Relaxed structures from a DFT study of interstitial H in amorphous Al-Sn-Zn oxide (Al:Sn:Zn = 1:2:4)

They can include metastable forms and reference structures, such as a clean host or a free molecule. Learned potentials proposed many of the starting structures, and made any amorphous part.

A periodic cell (Al10HO95Sn20Zn40, charge +1), relaxed in r2SCAN:
166
Lattice="12.6498 0 0 0 12.6498 0 0 0 12.6498" pbc="T T T"
O 12.077 0.619 0.076
O 7.375 6.053 0.066
O 10.104 8.108 0.14
O 5.331 11.072 0.095
Zn 5.57 3.131 0.228
O 4.345 6.948 0.243
O 5.499 1.25 0.501
O 1.806 6.067 0.562
Al 3.594 10.998 0.647
O 12.434 3.683 0.715
O 2.896 9.347 0.675
O 9.868 5.044 0.802
Sn 9.883 10.126 0.858
O 7.517 3.421 0.955
O 1.459 11.454 1.014
Sn 3.508 5.302 1.189
Sn 0.709 9.619 1.214
O 8.037 9.31 1.471
O 10.16 2.133 1.621
Zn 10.189 6.873 1.621
Zn 4.27 8.321 1.631
O 1.983 1.277 1.707
Zn 8.255 1.841 1.822
Zn 6.944 5.274 1.822
Zn 11.159 0.345 1.873
O 5.201 4.357 1.885
O 9.671 11.774 1.968
Zn 1.189 3.017 2.115
O 11.541 9.579 2.05
Sn 10.912 4.015 2.213
Zn 5.224 0.574 2.297
O 3.819 11.685 2.336
O 11.505 5.919 2.695
O 5.466 9.264 2.707
O 7.162 0.66 2.809
O 2.645 4.178 2.752
O 3.74 6.734 2.856
Sn 1.878 12.176 2.928
H 4.734 6.68 3.005
O 6.347 6.628 3.074
Sn 7.279 8.441 3.114
O 12.607 0.068 3.218
O 8.973 7.209 3.171
O 1.359 9.889 3.165
Zn 8.217 11.664 3.243
O 12.321 3.127 3.377
Zn 4.455 3.45 3.413
O 9.404 4.183 3.635
Zn 4.67 10.573 3.917
O 4.746 1.688 3.952
Zn 12.174 9.798 4.066
Zn 2.796 5.534 4.156
Zn 12.388 6.594 4.206
O 7.71 9.969 4.309
O 10.339 1.218 4.455
Sn 12.334 1.538 4.61
Sn 9.432 5.947 4.677
Zn 2.006 8.655 4.689
O 10.52 10.537 4.692
Zn 6.493 1.024 4.766
O 2.579 12.23 4.81
Zn 9.178 2.683 4.894
Zn 5.923 5.988 4.863
O 1.559 6.754 4.909
O 11.404 8.137 4.91
O 5.633 11.835 4.976
O 1.527 2.168 5.132
O 4.478 4.694 5.084
Zn 3.296 1.348 5.167
O 8.23 12.479 5.168
O 3.66 9.466 5.29
O 7.659 5.384 5.564
O 11.247 5.597 5.591
Sn 10.148 12.184 5.673
Al 10.059 9.141 5.754
O 7.455 2.402 5.899
O 6.19 7.592 5.915
O 0.832 9.784 5.887
O 9.089 7.585 5.979
O 12.194 12.58 5.954
Sn 7.106 11.02 6.083
Zn 2.492 10.864 6.171
O 12.077 2.47 6.546
O 9.596 3.746 6.533
Zn 4.784 8.68 6.623
O 8.963 10.409 6.733
O 3.251 2.816 6.843
Al 1.372 2.871 6.77
Al 4.275 4.264 6.829
Zn 1.713 6.199 6.824
Al 7.59 7.143 6.876
Zn 11.514 7.192 6.904
Sn 7.721 3.998 7.213
Sn 11.366 4.287 7.22
O 0.775 4.51 7.159
O 10.014 0.541 7.418
Zn 8.174 1.162 7.429
O 11.035 9.083 7.352
O 6.673 0.037 7.451
O 3.437 5.653 7.458
O 5.845 10.208 7.453
Sn 12.027 0.762 7.804
Sn 0.329 9.528 7.835
O 5.722 3.912 7.888
O 0.666 7.437 7.903
O 7.758 5.793 8.065
O 2.276 10.169 8.121
O 1.201 1.782 8.257
O 10.845 5.934 8.291
O 7.849 8.308 8.283
O 3.651 12.623 8.347
O 0.043 11.603 8.421
O 4.807 8.067 8.507
Zn 3.355 1.816 8.576
Zn 9.503 9.596 8.569
O 8.376 2.638 8.771
Sn 5.489 11.87 8.826
Zn 9.137 6.735 9.05
O 11.249 3.386 9.132
Zn 3.907 6.458 9.124
Zn 2.093 11.846 9.199
Zn 3.295 9.132 9.393
Sn 6.348 9.104 9.361
Zn 0.987 6.433 9.65
O 7.293 10.925 9.619
Al 5.483 4.061 9.726
O 10.076 11.111 9.662
O 11.449 0.976 9.789
Al 9.886 2.054 9.816
O 3.936 3.163 9.79
O 12.518 9.472 9.842
Zn 0.371 2.771 9.87
O 4.728 10.339 9.95
O 9.84 8.25 10.126
Zn 10.878 5.06 10.171
O 5.21 5.674 10.219
O 2.56 7.512 10.188
Zn 7.176 1.738 10.341
O 5.676 0.504 10.406
O 1.384 4.572 10.431
Sn 11.881 11.472 10.393
O 8.777 0.726 10.478
Al 8.648 11.623 10.526
O 9.112 5.673 10.728
O 1.101 11.989 10.832
Al 2.724 3.543 11.028
O 6.651 3.475 10.969
O 12.106 6.372 10.961
O 6.789 8.4 11.229
Sn 11.531 8.357 11.245
O 1.655 2.141 11.254
O 9.873 3.055 11.326
Zn 5.822 6.677 11.701
Zn 8.564 7.487 11.654
Al 5.066 0.038 11.992
Sn 8.473 4.384 12.106
Zn 2.45 7.61 12.126
O 11.432 10.379 12.093
O 8.572 10.855 12.092
O 3.328 12.399 12.175
Zn 0.392 5.193 12.3
O 3.722 3.903 12.399
O 0.546 8.313 12.432
Sn 1.446 0.547 12.464
Zn 11.202 2.301 12.513
Zn 6.883 9.983 12.623

A periodic cell (Al10HO95Sn20Zn40, charge +1), relaxed in HSE06:
166
Lattice="12.6498 0 0 0 12.6498 0 0 0 12.6498" pbc="T T T"
O 12.087 0.635 0.091
O 7.383 6.047 0.051
O 10.115 8.114 0.146
O 5.322 11.071 0.096
Zn 5.567 3.127 0.209
O 4.358 6.943 0.246
O 5.473 1.245 0.492
O 1.825 6.082 0.561
O 12.426 3.695 0.722
O 2.898 9.351 0.69
Al 3.592 10.999 0.656
O 9.856 5.033 0.822
Sn 9.886 10.13 0.843
O 7.513 3.418 0.932
O 1.448 11.449 1.022
Sn 3.516 5.305 1.18
Sn 0.722 9.617 1.227
O 8.049 9.308 1.466
O 10.162 2.145 1.639
Zn 10.193 6.865 1.632
Zn 4.274 8.316 1.636
O 1.973 1.265 1.698
Zn 8.253 1.848 1.807
Zn 6.93 5.29 1.801
Zn 11.161 0.345 1.877
O 5.201 4.361 1.873
O 11.547 9.599 2.023
O 9.677 11.762 1.963
Zn 1.188 3.016 2.11
Sn 10.92 4.021 2.224
Zn 5.224 0.579 2.293
O 3.809 11.684 2.339
O 2.651 4.186 2.732
O 11.54 5.912 2.671
O 5.483 9.259 2.702
O 7.165 0.664 2.805
O 3.761 6.724 2.849
Sn 1.873 12.186 2.914
H 4.749 6.672 2.998
O 6.364 6.641 3.078
Sn 7.293 8.446 3.102
O 12.617 0.081 3.227
O 8.978 7.206 3.189
O 1.345 9.87 3.164
Zn 8.218 11.662 3.24
O 12.319 3.113 3.375
Zn 4.46 3.466 3.412
O 9.434 4.2 3.653
O 4.744 1.698 3.95
Zn 4.676 10.563 3.917
Zn 12.149 9.786 4.046
Zn 2.799 5.538 4.141
Zn 12.367 6.584 4.217
O 7.71 9.954 4.31
O 10.348 1.223 4.47
Sn 12.335 1.54 4.617
Sn 9.419 5.952 4.695
Zn 1.996 8.649 4.697
O 10.519 10.542 4.71
Zn 6.498 1.02 4.76
O 2.563 12.238 4.79
Zn 9.195 2.7 4.91
Zn 5.939 5.987 4.864
O 1.554 6.742 4.906
O 11.387 8.137 4.907
O 5.656 11.822 4.971
O 1.514 2.172 5.143
O 4.476 4.701 5.087
Zn 3.284 1.354 5.152
O 8.244 12.467 5.167
O 3.655 9.466 5.292
O 7.666 5.359 5.561
O 11.223 5.598 5.603
Sn 10.157 12.191 5.666
Al 10.052 9.143 5.762
O 7.464 2.401 5.907
O 6.192 7.572 5.937
O 0.827 9.772 5.897
O 9.087 7.578 5.994
O 12.191 12.594 5.957
Zn 2.472 10.86 6.15
Sn 7.119 11.021 6.083
O 12.066 2.468 6.556
O 9.595 3.743 6.559
Zn 4.805 8.692 6.617
O 8.954 10.395 6.73
O 3.24 2.824 6.841
Al 1.358 2.869 6.776
Al 4.266 4.269 6.83
Zn 1.698 6.191 6.824
Al 7.59 7.145 6.894
Zn 11.497 7.193 6.913
Sn 7.718 3.99 7.217
Sn 11.358 4.283 7.231
O 0.755 4.503 7.159
O 10.018 0.524 7.407
Zn 8.179 1.158 7.428
O 11.037 9.084 7.352
O 5.867 10.21 7.45
O 6.68 0.023 7.456
O 3.425 5.651 7.46
Sn 12.016 0.762 7.803
Sn 0.325 9.523 7.834
O 5.718 3.912 7.883
O 0.66 7.442 7.902
O 7.761 5.781 8.056
O 2.258 10.173 8.127
O 1.191 1.775 8.252
O 10.844 5.924 8.293
O 7.847 8.295 8.304
O 0.031 11.603 8.412
O 3.666 12.625 8.372
O 4.817 8.082 8.509
Zn 3.361 1.822 8.563
Zn 9.504 9.591 8.571
O 8.372 2.632 8.768
Sn 5.499 11.868 8.828
O 11.249 3.392 9.143
Zn 3.924 6.468 9.114
Zn 9.133 6.722 9.056
Zn 2.084 11.851 9.194
Zn 3.302 9.137 9.377
Sn 6.352 9.111 9.359
O 7.297 10.921 9.622
Al 5.478 4.06 9.724
Zn 0.992 6.452 9.667
O 10.071 11.113 9.66
O 11.437 0.972 9.772
Al 9.882 2.055 9.821
O 3.932 3.165 9.792
O 12.506 9.472 9.834
Zn 0.383 2.773 9.861
O 4.743 10.341 9.935
O 9.852 8.241 10.135
Zn 10.89 5.077 10.17
O 5.216 5.672 10.209
O 2.573 7.516 10.189
Zn 7.174 1.734 10.348
O 5.68 0.486 10.411
O 1.38 4.566 10.443
Sn 11.875 11.459 10.369
O 8.776 0.725 10.477
Al 8.648 11.625 10.525
O 9.121 5.664 10.737
O 1.075 11.999 10.826
Al 2.721 3.538 11.031
O 6.644 3.472 10.961
O 12.114 6.392 10.971
O 6.792 8.404 11.217
O 1.66 2.133 11.261
O 9.858 3.044 11.335
Sn 11.531 8.37 11.252
Zn 5.827 6.68 11.689
Zn 8.575 7.489 11.654
Al 5.049 0.029 11.989
Sn 8.483 4.384 12.111
Zn 2.458 7.623 12.127
O 11.405 10.382 12.063
O 8.572 10.865 12.093
O 3.312 12.384 12.175
Zn 0.407 5.204 12.314
O 3.716 3.912 12.396
O 0.548 8.346 12.43
Sn 1.437 0.54 12.46
Zn 11.195 2.309 12.534
Zn 6.886 9.99 12.613

A periodic cell (Al10HO95Sn20Zn40, charge -1), relaxed in r2SCAN:
166
Lattice="12.6498 0 0 0 12.6498 0 0 0 12.6498" pbc="T T T"
Zn 6.898 9.943 0.013
O 12.093 0.573 0.114
O 7.424 6.022 0.075
O 5.315 10.97 0.143
O 10.133 8.088 0.183
Zn 5.651 3.022 0.263
O 1.907 5.964 0.424
O 4.437 6.853 0.352
O 5.552 1.153 0.53
Al 3.566 10.914 0.748
O 12.42 3.692 0.754
O 9.899 5.025 0.81
O 3.01 9.199 0.896
Sn 9.917 10.124 0.893
O 7.547 3.404 0.981
O 1.564 11.313 1.043
Sn 3.584 5.147 1.052
Sn 0.881 9.331 1.539
O 8.049 9.316 1.514
O 10.166 2.105 1.643
Zn 10.099 6.854 1.643
O 1.99 1.266 1.709
Zn 6.912 5.264 1.826
Zn 11.172 0.303 1.903
Zn 8.267 1.827 1.875
O 5.198 4.275 1.908
Zn 4.316 8.042 1.927
O 9.644 11.792 1.978
Zn 1.187 3.005 2.122
O 11.588 9.662 2.067
Sn 10.864 3.979 2.259
Zn 5.186 0.616 2.351
O 3.85 11.705 2.397
O 2.587 4.311 2.685
O 1.133 7.73 2.778
O 5.45 9.247 2.8
O 7.153 0.682 2.866
O 11.214 5.894 2.948
H 3.783 6.703 2.882
O 6.358 6.647 3.015
Sn 1.878 12.187 2.966
O 12.614 0.16 3.226
O 8.962 7.276 3.203
Sn 7.272 8.453 3.169
Zn 2.27 6.185 3.325
Zn 8.206 11.683 3.272
O 12.321 3.155 3.392
O 1.345 10.239 3.375
Zn 4.342 3.637 3.58
O 9.334 4.133 3.653
O 4.715 1.779 3.93
Zn 4.655 10.597 3.964
Zn 12.455 6.859 4.056
Zn 12.167 9.923 4.111
O 7.695 10.022 4.33
O 10.339 1.24 4.495
Sn 12.335 1.575 4.642
Sn 9.565 5.969 4.619
Zn 1.935 8.638 4.651
O 10.486 10.576 4.712
Zn 6.443 1.072 4.787
Zn 5.959 6.004 4.784
Zn 9.151 2.682 4.935
O 11.409 8.211 4.931
O 2.592 12.305 4.873
O 1.592 6.696 5.045
O 5.623 11.872 5.024
O 1.524 2.224 5.148
Zn 3.312 1.4 5.189
O 4.802 4.567 5.216
O 8.221 12.522 5.218
O 3.631 9.446 5.294
O 7.764 5.458 5.588
O 11.301 5.599 5.646
Sn 10.136 12.21 5.711
Al 10.082 9.16 5.79
O 7.438 2.41 5.944
O 6.253 7.629 5.852
O 0.828 9.775 5.946
O 9.147 7.606 5.973
O 12.193 12.584 5.962
Zn 2.468 10.857 6.139
Sn 7.112 11.04 6.106
O 12.092 2.467 6.584
O 9.615 3.687 6.598
Zn 4.806 8.653 6.582
Al 1.392 2.875 6.807
Zn 1.798 6.101 6.82
Al 7.646 7.098 6.804
O 8.977 10.431 6.762
O 3.283 2.784 6.855
Al 4.362 4.213 6.869
Zn 11.588 7.179 6.876
Sn 7.734 4.017 7.225
Sn 11.38 4.294 7.251
O 0.79 4.476 7.295
O 11.058 9.062 7.386
O 6.687 0.026 7.513
O 10.026 0.56 7.458
Zn 8.172 1.176 7.46
O 3.482 5.548 7.549
O 5.858 10.185 7.457
Sn 12.048 0.742 7.82
O 0.722 7.393 7.933
Sn 0.364 9.474 7.872
O 5.772 3.846 7.976
O 7.739 5.802 8.085
O 2.304 10.133 8.154
O 1.226 1.745 8.27
O 10.855 5.945 8.314
O 7.897 8.284 8.261
O 0.06 11.584 8.431
O 3.677 12.569 8.4
O 4.848 8.009 8.479
Zn 3.375 1.759 8.555
Zn 9.533 9.559 8.59
O 8.386 2.626 8.817
Sn 5.511 11.818 8.867
Zn 9.154 6.734 9.046
O 11.249 3.385 9.176
Zn 3.957 6.415 9.161
Zn 2.104 11.796 9.222
Sn 6.385 9.05 9.341
Zn 3.328 9.074 9.383
O 7.319 10.873 9.627
O 10.08 11.109 9.631
Zn 1.047 6.402 9.665
O 11.471 0.968 9.808
Al 9.894 2.039 9.837
O 3.95 3.081 9.794
Al 5.491 3.997 9.783
Zn 0.358 2.702 9.899
O 12.54 9.452 9.859
O 4.768 10.262 9.963
Zn 10.922 5.092 10.169
O 2.626 7.476 10.244
O 9.889 8.218 10.169
O 5.206 5.604 10.306
Zn 7.19 1.682 10.359
O 1.402 4.494 10.449
Sn 11.882 11.437 10.391
O 5.709 0.422 10.466
O 8.799 0.685 10.492
Al 8.665 11.581 10.541
O 9.137 5.632 10.725
O 1.101 11.944 10.839
Al 2.722 3.42 11.017
O 6.669 3.412 11.015
O 12.162 6.37 10.985
O 6.826 8.352 11.218
O 1.636 2.052 11.292
Sn 11.593 8.368 11.314
O 9.878 2.992 11.376
Zn 8.619 7.471 11.647
Zn 5.867 6.666 11.729
O 11.333 10.365 12.034
Al 5.084 12.581 12.045
Sn 8.504 4.352 12.118
O 8.568 10.827 12.112
Zn 2.492 7.645 12.192
O 3.351 12.317 12.207
Zn 0.418 5.121 12.261
O 3.781 3.711 12.362
O 0.621 8.402 12.45
Sn 1.461 0.423 12.507
Zn 11.236 2.264 12.55

A periodic cell (Al10HO95Sn20Zn40, charge -1), relaxed in HSE06:
166
Lattice="12.6498 0 0 0 12.6498 0 0 0 12.6498" pbc="T T T"
Zn 6.898 9.951 0.003
O 12.102 0.591 0.129
O 7.428 6.016 0.062
O 5.304 10.971 0.143
Zn 5.647 3.02 0.242
O 10.143 8.094 0.187
O 1.919 5.979 0.44
O 4.451 6.845 0.352
O 5.527 1.153 0.524
O 12.41 3.71 0.766
O 9.886 5.015 0.832
Al 3.558 10.918 0.752
O 3.005 9.204 0.896
Sn 9.92 10.126 0.881
O 7.542 3.4 0.957
Sn 3.591 5.152 1.044
O 1.56 11.31 1.041
Sn 0.882 9.338 1.54
O 8.06 9.313 1.506
O 1.977 1.25 1.704
O 10.165 2.117 1.661
Zn 10.1 6.85 1.65
Zn 6.893 5.285 1.806
Zn 11.174 0.306 1.907
Zn 8.26 1.833 1.86
O 5.197 4.282 1.895
Zn 4.322 8.049 1.914
O 11.592 9.67 2.043
O 9.653 11.776 1.976
Zn 1.183 3.001 2.12
Zn 5.181 0.619 2.348
Sn 10.866 3.983 2.275
O 3.839 11.703 2.397
O 2.593 4.313 2.662
O 1.127 7.75 2.784
O 5.468 9.239 2.792
O 7.154 0.682 2.861
H 3.783 6.687 2.862
O 11.221 5.888 2.951
O 6.383 6.657 3.028
Sn 1.868 12.183 2.957
O 12.619 0.174 3.235
O 8.969 7.278 3.217
Sn 7.288 8.458 3.156
Zn 2.249 6.181 3.304
Zn 8.208 11.681 3.271
O 12.315 3.142 3.393
O 1.326 10.25 3.368
Zn 4.354 3.647 3.574
O 9.354 4.144 3.671
O 4.715 1.785 3.932
Zn 4.663 10.589 3.957
Zn 12.444 6.863 4.067
Zn 12.141 9.912 4.082
O 7.695 10.008 4.33
O 10.347 1.245 4.513
Sn 9.563 5.976 4.627
Zn 1.928 8.633 4.649
Sn 12.334 1.575 4.65
O 10.485 10.583 4.73
Zn 6.449 1.066 4.781
Zn 5.978 6.003 4.795
O 11.394 8.217 4.928
O 2.579 12.313 4.853
Zn 9.166 2.697 4.955
O 1.585 6.685 5.032
O 5.645 11.858 5.02
Zn 3.298 1.407 5.175
O 1.509 2.228 5.158
O 4.805 4.57 5.218
O 8.234 12.51 5.218
O 3.63 9.445 5.289
O 7.783 5.45 5.598
O 11.278 5.599 5.662
Sn 10.144 12.218 5.707
Al 10.077 9.164 5.797
O 6.257 7.609 5.879
O 7.445 2.412 5.954
O 9.154 7.6 5.986
O 0.829 9.761 5.954
O 12.19 12.596 5.967
Zn 2.453 10.852 6.11
Sn 7.125 11.039 6.105
O 12.081 2.464 6.595
O 9.614 3.679 6.628
Zn 4.825 8.664 6.576
Al 1.379 2.872 6.813
Zn 1.784 6.092 6.811
Al 7.654 7.088 6.814
O 8.97 10.419 6.759
O 3.273 2.789 6.852
Al 4.357 4.216 6.866
Zn 11.564 7.18 6.889
Sn 7.735 4.009 7.233
Sn 11.374 4.289 7.261
O 0.773 4.469 7.293
O 11.063 9.066 7.387
O 6.694 0.012 7.517
O 10.03 0.541 7.451
Zn 8.178 1.171 7.46
O 3.473 5.547 7.543
O 5.88 10.186 7.455
Sn 12.039 0.741 7.82
O 0.716 7.396 7.929
Sn 0.365 9.469 7.87
O 5.769 3.846 7.971
O 7.743 5.786 8.084
O 2.288 10.133 8.165
O 1.218 1.738 8.266
O 10.855 5.934 8.319
O 7.9 8.267 8.277
O 0.05 11.584 8.425
O 3.694 12.57 8.43
Zn 3.38 1.763 8.542
O 4.856 8.024 8.483
Zn 9.534 9.556 8.591
O 8.384 2.617 8.818
Sn 5.523 11.816 8.87
Zn 3.973 6.422 9.146
Zn 9.151 6.721 9.053
O 11.25 3.389 9.187
Zn 2.099 11.799 9.221
Sn 6.393 9.054 9.334
Zn 3.34 9.079 9.375
O 7.328 10.867 9.627
O 10.079 11.108 9.634
Zn 1.047 6.424 9.676
O 11.465 0.966 9.793
Al 9.894 2.04 9.842
O 3.947 3.081 9.795
Al 5.486 3.996 9.778
Zn 0.367 2.699 9.891
O 12.532 9.45 9.853
O 4.787 10.263 9.951
Zn 10.93 5.103 10.171
O 2.636 7.479 10.243
O 9.902 8.211 10.177
O 5.21 5.601 10.293
Zn 7.193 1.678 10.368
Sn 11.881 11.423 10.372
O 5.719 0.404 10.473
O 8.803 0.684 10.496
O 1.399 4.487 10.463
Al 8.669 11.582 10.542
O 9.145 5.627 10.739
O 1.078 11.955 10.836
Al 2.72 3.415 11.018
O 6.662 3.41 11.005
O 12.169 6.385 10.994
O 6.829 8.354 11.203
O 1.641 2.045 11.298
Sn 11.593 8.376 11.319
O 9.867 2.988 11.383
Zn 8.628 7.474 11.647
Zn 5.872 6.666 11.713
O 11.32 10.368 12.016
Al 5.069 12.576 12.043
Sn 8.513 4.354 12.126
O 8.57 10.835 12.114
Zn 2.487 7.654 12.191
O 3.337 12.308 12.204
Zn 0.438 5.13 12.271
O 3.775 3.726 12.356
Sn 1.453 0.419 12.506
O 0.614 8.422 12.453
Zn 11.228 2.276 12.572

A periodic cell (Al10O95Sn20Zn40), relaxed in r2SCAN:
165
Lattice="12.6498 0 0 0 12.6498 0 0 0 12.6498" pbc="T T T"
Zn 6.929 9.987 0.027
O 12.093 0.559 0.094
O 7.387 6.032 0.136
O 5.396 11.082 0.104
O 10.158 8.066 0.199
Zn 5.691 3.062 0.258
O 5.577 1.207 0.525
O 1.825 5.913 0.498
O 4.362 6.842 0.498
O 3.046 9.337 0.523
Al 3.65 10.989 0.638
O 12.462 3.636 0.703
O 9.962 5.097 0.887
Sn 9.98 10.082 0.898
Sn 3.567 5.087 1.05
O 1.545 11.353 1.019
O 7.578 3.433 1.05
O 8.073 9.29 1.507
Sn 0.985 9.389 1.458
O 2.034 1.249 1.675
O 10.197 2.139 1.663
Zn 10.385 6.922 1.746
Zn 11.186 0.315 1.892
Zn 8.302 1.824 1.896
O 5.175 4.257 1.935
Zn 6.889 5.255 1.884
Zn 4.016 8.223 1.886
O 9.723 11.721 2.019
Zn 1.23 2.945 2.087
O 11.668 9.475 2.068
Sn 10.993 4.019 2.237
Zn 5.194 0.628 2.33
O 3.865 11.681 2.345
O 2.087 7.869 2.499
O 11.928 5.922 2.617
Zn 1.326 6.06 2.588
O 2.527 4.375 2.656
O 7.175 0.655 2.839
O 5.396 9.157 2.755
Sn 1.894 12.171 2.937
O 6.395 6.596 3.131
Sn 7.263 8.404 3.109
O 12.639 0.177 3.199
O 9.052 7.188 3.193
O 1.332 10.21 3.337
Zn 8.212 11.637 3.251
O 12.395 3.155 3.385
Zn 4.274 3.645 3.61
O 9.539 4.243 3.696
O 4.713 1.777 3.923
Zn 4.691 10.565 3.921
Zn 12.179 9.818 4.126
O 7.675 9.949 4.305
Zn 12.308 6.662 4.43
O 10.353 1.264 4.472
Zn 2.095 8.495 4.489
Sn 12.359 1.568 4.629
O 10.503 10.551 4.724
Zn 6.462 1.058 4.763
Sn 9.364 5.983 4.769
O 1.523 6.639 4.821
O 2.598 12.276 4.836
Zn 9.196 2.724 4.935
Zn 5.844 6.034 4.882
O 11.269 8.169 4.879
O 5.637 11.848 4.986
Zn 3.322 1.368 5.192
O 1.539 2.198 5.162
O 4.742 4.551 5.236
O 8.233 12.47 5.176
O 3.652 9.419 5.26
O 7.639 5.385 5.631
O 11.179 5.619 5.682
Sn 10.154 12.217 5.656
Al 10.016 9.151 5.792
O 7.47 2.391 5.926
O 0.817 9.655 5.881
O 12.209 12.577 5.935
O 6.158 7.592 5.982
O 9.03 7.602 6.046
Zn 2.409 10.784 6.033
Sn 7.101 11.018 6.098
O 12.071 2.456 6.573
O 9.586 3.725 6.605
Zn 1.777 6.119 6.644
Zn 4.747 8.696 6.656
Al 1.388 2.874 6.806
O 8.931 10.378 6.764
O 3.265 2.788 6.879
Al 4.317 4.228 6.895
Al 7.544 7.133 6.947
Zn 11.473 7.163 7.037
O 0.763 4.494 7.229
Sn 7.697 3.99 7.257
Sn 11.364 4.26 7.277
O 10.029 0.522 7.423
Zn 8.191 1.153 7.442
O 11.027 9.048 7.378
O 6.699 0.015 7.484
O 3.421 5.59 7.518
O 5.848 10.196 7.482
Sn 12.043 0.716 7.802
Sn 0.362 9.443 7.827
O 0.692 7.35 7.87
O 5.744 3.884 8.002
O 7.733 5.78 8.135
O 2.294 10.099 8.112
O 1.205 1.738 8.26
O 10.794 5.889 8.356
O 7.843 8.287 8.363
O 0.048 11.551 8.403
O 3.673 12.573 8.374
Zn 3.383 1.756 8.562
O 4.823 8.033 8.55
Zn 9.502 9.561 8.607
O 8.386 2.605 8.817
Sn 5.507 11.842 8.853
Zn 3.933 6.412 9.148
Zn 9.103 6.725 9.132
O 11.241 3.363 9.187
Zn 2.106 11.774 9.172
Zn 3.291 9.089 9.422
Sn 6.34 9.084 9.428
Zn 1.033 6.363 9.586
O 10.075 11.105 9.644
O 7.297 10.9 9.686
O 11.467 0.95 9.793
O 3.949 3.099 9.783
Al 5.478 4.034 9.824
O 12.544 9.412 9.835
Al 9.899 2.036 9.863
Zn 0.337 2.643 9.896
O 4.726 10.312 9.978
Zn 10.887 5.05 10.208
O 2.58 7.455 10.226
O 9.872 8.222 10.191
Zn 7.207 1.728 10.349
O 5.706 0.501 10.41
O 1.401 4.492 10.426
O 5.141 5.631 10.374
Sn 11.896 11.398 10.372
O 8.807 0.703 10.536
Al 8.675 11.594 10.572
O 9.138 5.661 10.81
O 1.112 11.933 10.806
O 12.16 6.347 10.942
Al 2.714 3.417 10.991
O 6.671 3.449 11.044
O 1.629 2.052 11.266
Sn 11.595 8.333 11.302
O 6.786 8.363 11.296
O 9.888 3.035 11.391
Zn 8.596 7.493 11.736
Zn 5.809 6.684 11.82
Al 5.116 0.027 12.001
O 11.398 10.335 12.044
O 8.629 10.818 12.137
Sn 8.539 4.397 12.213
Zn 0.401 5.066 12.176
Zn 2.455 7.607 12.151
O 3.379 12.393 12.161
O 3.77 3.699 12.341
Sn 1.462 0.428 12.47
Zn 11.226 2.241 12.543
O 0.593 8.295 12.496
